First-principles data

Within PET-OMat-S+D3(BJ) (machine-learned potential), Hg2Cd4SeSTe4 (C222, No. 21) (+0.5% biaxial strain in the (001) plane) is found to have a strain energy of 0.182 meV per atom and a half-trace of the in-plane stress tensor (compression negative) of 0.179 GPa.
TiVSi4 (F222, No. 22) (+3% biaxial strain in the (001) plane) was studied in MACE-MPA-0 (machine-learned potential), where its strain energy equals 19.91 meV per atom and its half-trace of the in-plane stress tensor (compression negative) equals 7.472 GPa.
Within DFT-PBEsol, ordered Mg0.25Hg0.75S0.5Se0.5 (R3m, No. 160) (-2% biaxial strain in the (0001) plane) is found to have a strain energy of 6.070 meV per atom and a half-trace of the in-plane stress tensor (compression negative) of -1.804 GPa.
Within SevenNet-0+D3(BJ) (machine-learned potential), ordered Cd0.25Zn0.75O (R-3m, No. 166) (+1% biaxial strain in the (0001) plane) is found to have a strain energy of 1.709 meV per atom and a half-trace of the in-plane stress tensor (compression negative) of 2.519 GPa.
Within PET-OMat-S (machine-learned potential), Al3In4Sb2As5 (R3m, No. 160) (-0.8% biaxial strain in the (10-10) plane) is found to have a strain energy of 1.181 meV per atom and a half-trace of the in-plane stress tensor (compression negative) of -0.810 GPa.
stannite ZnCu2GeSe4 (I-42m, No. 121) (+2.25% biaxial strain in the (110) plane, other dimensions held) was studied in DFT-PBEsol, where its strain energy equals 10.29 meV per atom and its half-trace of the in-plane stress tensor (compression negative) equals 3.266 GPa.
WN (P63mc) (+1.6% biaxial strain in the (0001) plane, other dimensions held) was studied in PET-OMAD-S (machine-learned potential), where its strain energy equals 11.80 meV per atom and its half-trace of the in-plane stress tensor (compression negative) equals 11.03 GPa.
LiNbO3-type TiZnO3 (R3c, No. 161) (+1.5% shear strain between [0001] and [1-100]) was studied in rigid-ion Morse (force field), where its strain energy equals 0.674 meV per atom and its shear stress σs equals 1.422 GPa.
ordered Cd0.125Zn0.875O (P3m1, No. 156) (+1% biaxial strain in the (11-20) plane) was studied in DFT-PBEsol, where its strain energy equals 1.300 meV per atom and its half-trace of the in-plane stress tensor (compression negative) equals 1.824 GPa.
Within MACE-MPA-0 (machine-learned potential), NiFe7 (Pmmm, No. 47) (-1.5% biaxial strain in the (001) plane) is found to have a strain energy of 6.384 meV per atom and a half-trace of the in-plane stress tensor (compression negative) of -5.901 GPa.
Within DFT (r2SCAN), AlPt6Y2 (C2/m, No. 12) (+1.5% biaxial strain in the (001) plane, other dimensions held) (remark: doubtful) is found to have a strain energy of 10.05 meV per atom.
Ga7N2P5 (I-4m2, No. 119) (+2.25% uniaxial strain along [001]) was studied in GFN1-xTB (tight binding), where its strain energy equals 2.331 meV per atom and its applied uniaxial stress (σ > 0 for tension) equals 1.706 GPa.
Within DFT (r2SCAN), Ge2N2O (Cmc21, No. 36) (-0.75% uniaxial strain along [100]) is found to have a strain energy of 0.394 meV per atom and an applied uniaxial stress (σ > 0 for tension) of -1.290 GPa.
Within GFN1-xTB (tight binding), ordered GaSb0.25As0.75 (Cm, No. 8) (+3% uniaxial strain along [001]) is found to have a strain energy of 5.261 meV per atom and an applied uniaxial stress (σ > 0 for tension) of 2.222 GPa.
Within OFR2, chalcopyrite InAgSe2 (+1% biaxial strain in the (110) plane, other dimensions held) is found to have a strain energy of 1.761 meV per atom and a half-trace of the in-plane stress tensor (compression negative) of 1.139 GPa.
Within DFT (r2SCAN), AuK2Rb2Br2Cl (P2/m, No. 10) (+3.6% biaxial strain in the (001) plane, other dimensions held) is found to have a strain energy of 8.544 meV per atom and a half-trace of the in-plane stress tensor (compression negative) of 0.986 GPa.
Al10RhCuNi8 (I4/mmm, No. 139) (+4.5% biaxial strain in the (001) plane) was studied in PET-OMat-S (machine-learned potential), where its strain energy equals 21.99 meV per atom and its half-trace of the in-plane stress tensor (compression negative) equals 6.487 GPa.
Within rVV10, C6H3I2NSe3 (P-1, No. 2) (-1.5% uniaxial strain along [010]) is found to have a strain energy of 0.154 meV per atom and an applied uniaxial stress (σ > 0 for tension) of -0.183 GPa.
low-temperature monoclinic BiBaO3 (P21/c, No. 14) (+1% biaxial strain in the (001) plane) was studied in PET-OMAD-S (machine-learned potential), where its strain energy equals 2.098 meV per atom and its half-trace of the in-plane stress tensor (compression negative) equals 2.025 GPa.
Pd4SrO8 (R-3m, No. 166) (-3% biaxial strain in the (0001) plane) was studied in DFT-PBEsol, where its strain energy equals 17.12 meV per atom and its half-trace of the in-plane stress tensor (compression negative) equals -6.267 GPa.
Within MACE-MPA-0 (machine-learned potential), Zn2Cd5Se3Te4 (R3m, No. 160) (+1.12% shear strain between [1-100] and [11-20]) is found to have a strain energy of 0.209 meV per atom and a shear stress σs of 0.187 GPa.
Ni9CrSc2 (P4/mmm, No. 123) (+1% uniaxial strain along [001]) was studied in PET-OMat-S (machine-learned potential), where its strain energy equals 0.519 meV per atom and its applied uniaxial stress (σ > 0 for tension) equals 1.426 GPa.
Within DFT (r2SCAN), WNb12O33 (C2, No. 5) (+1% biaxial strain in the (100) plane, other dimensions held) is found to have a strain energy of 3.374 meV per atom and a half-trace of the in-plane stress tensor (compression negative) of 3.782 GPa.
alpha-Mg2V2O7 (P21/c) (-3% uniaxial strain along [010]) was studied in N12, where its strain energy equals 4.784 meV per atom and its applied uniaxial stress (σ > 0 for tension) equals -4.157 GPa.